{"compound": "Mo₃CsTe₆", "space_group": "P2₁/m, monoclinic", "method": "r2SCAN+rVV10", "heat of formation [eV per atom]": -0.44}
{"compound": "Mn2RuGe", "space_group": "P4/mmm", "method": "r2SCAN", "maximum local magnetic moment [Bohr magnetons]": 3.59, "saturation magnetisation μ_0M_s [T]": 0.00, "magnitude of the spin polarization at the Fermi level [%]": 0.0, "energy of the lowest non-ferromagnetic order relative to the ferromagnetic state [meV per magnetic atom]": -93}
{"compound": "Pb₃Rb₂O₇", "space_group": "C2/m, monoclinic", "method": "HSE06", "calculated lowest direct bandgap [eV]": 1.45}
{"compound": "V₃Mn₂O₈", "space_group": "P6₃mc, hexagonal", "method": "a learned potential, on a structure that the potential relaxed and DFT didn't", "equilibrium volume V_0 from ML force field relaxation only (no DFT relaxation) [A^3/atom]": 10.89, "energy of formation ΔE_f from a machine-learned interatomic potential at the geometry optimized with that potential rather than DFT [eV per atom]": -2.360, "MLP-predicted formation energy with respect to competing phases for a structure relaxed by the MLP only, without DFT [meV per atom]": 50}
{"compound": "TmCoAl", "space_group": "Cmcm", "method": "r2SCAN", "volumetric mass density [g cm⁻³]": 8.29, "formation energy with respect to competing phases [meV per atom]": 36, "electronic density of states at the Fermi level N(E_F) [per eV per atom]": 0.52}
{"compound": "MnB₂O₄", "space_group": "I4̄, tetragonal", "method": "r2SCAN+U+rVV10", "volumetric mass density [g cm⁻³]": 3.84, "formation energy with respect to competing phases [meV per atom]": 23}
{"compound": "SmPd5Ge", "space_group": "P4/mmm", "method": "PBE", "remark": "4f moments left out", "magnetic moment per atom [Bohr magnetons per atom]": 0.00}
{"compound": "Mn₂LuKO₆", "space_group": "Cmmm, orthorhombic", "method": "r2SCAN", "magnetic moment per atom [Bohr magnetons per atom]": 0.00}
{"compound": "Ru₂V₃TaB₄", "space_group": "Amm2, orthorhombic", "method": "r2SCAN", "maximum local magnetic moment [Bohr magnetons]": 0.46, "saturation magnetisation μ_0M_s [T]": 0.21, "magnitude of the spin polarization at the Fermi level [%]": 30, "energy of the lowest non-ferromagnetic order relative to the ferromagnetic state [meV per magnetic atom]": 3}
{"compound": "La₅NaS₈", "space_group": "I4̄, tetragonal", "method": "r2SCAN", "volumetric mass density [g cm⁻³]": 4.82, "formation energy with respect to competing phases [meV per atom]": -8, "cohesion energy [eV per atom]": 5.58}
{"compound": "Co₂FeO₄ (iron cobaltite)", "space_group": "R3̄m, rhombohedral", "experiment": "Co2FeO4 (spinel, Fd-3m): saturation moment per atom = 0.14 μB (0 K)", "method": "r2SCAN", "magnetic moment per atom [Bohr magnetons per atom]": 0.00}
{"compound": "VFeSb₂O₈", "space_group": "Imm2, orthorhombic", "method": "r2SCAN+U", "volumetric mass density [g cm⁻³]": 5.98, "formation energy with respect to competing phases [meV per atom]": 2}
{"compound": "Mg4CdS5", "space_group": "R-3m", "method": "r2SCAN+rVV10", "V/N [A^3/atom]": 18.0}
{"compound": "pyrochlore lutetium stannate", "method": "r2SCAN", "r2SCAN electronic dielectric constant": 4.04}
{"compound": "ZnBiO₂I", "space_group": "P4mm, tetragonal", "method": "r2SCAN+D4", "magnetic moment per atom [Bohr magnetons per atom]": 0.00}
{"compound": "Cu₂Ca", "space_group": "Imma, orthorhombic", "method": "r2SCAN", "shear modulus [GPa]": 28, "elastic modulus (E) [GPa]": 73}
{"compound": "TiRu2Zn", "space_group": "Fm-3m", "method": "PBEsol", "heat of formation [eV per atom]": -0.31}
{"compound": "CuNiO₂H₂F₂", "space_group": "P2₁, monoclinic", "method": "r2SCAN+rVV10", "heat of formation [eV per atom]": -1.49}
{"compound": "Rb2AgCuF6", "space_group": "I4/mmm", "system": "no spin", "method": "r2SCAN", "V/N [A^3/atom]": 15.1}
{"compound": "W₂TaN₂", "space_group": "P6₃/mmc, hexagonal", "method": "r2SCAN", "shear modulus [GPa]": 190, "elastic modulus (E) [GPa]": 485}
{"compound": "CuBC₄N₄ (copper(I) tetracyanoborate)", "space_group": "P4̄3m, cubic", "method": "r2SCAN+rVV10", "V/N [A^3/atom]": 15.5}
{"compound": "Ca2PtGe3", "space_group": "P6/mmm", "method": "r2SCAN", "volumetric mass density [g cm⁻³]": 6.25, "formation energy with respect to competing phases [meV per atom]": -40, "cohesion energy [eV per atom]": 4.40, "electronic density of states at the Fermi level N(E_F) [per eV per atom]": 0.23}
{"compound": "AuAgCs₂Cl₆", "space_group": "Fm3̄m, cubic", "method": "r2SCAN+rVV10", "heat of formation [eV per atom]": -1.35}
{"compound": "Cr₃Be₂CuO₁₂", "space_group": "C2, monoclinic", "method": "PBE", "heat of formation [eV per atom]": -1.80}